Formula, Symmetry, Case, Method, Remark, Isotropic hyperfine coupling constant of ⁶⁷Zn [MHz], ⁶⁷Zn dipolar hyperfine coupling T (A∥ = a_iso + 2T) [MHz]
zinc oxide, -, "arsenic substitutional on oxygen, charge +1, spin 1, about C1 symmetry, nucleus: Zn with 3 O at 1.93 to 1.94 Å and 1 As at 2.47 Å, 2.47 Å from the atom with the most spin", DD-PBE0 on HSE06 geometries, the isotropic part lacks core polarization, -10.2, 4.26
IGZO, "P2/m, No. 10", "tin–vacancy defect pair (Sn(In)–v(In)), Ga and Zn ordered in rows, charge -1, spin 1/2, on the In site with 6 O at a mean 2.19 Å and the In site with 6 O at a mean 2.19 Å, about C1 symmetry, nucleus: Zn with 5 O at 1.97 to 2.20 Å, 2.02 Å from the atom with the most spin", r2SCAN on HSE06 geometries, the isotropic part lacks core polarization, -26.1, 3.96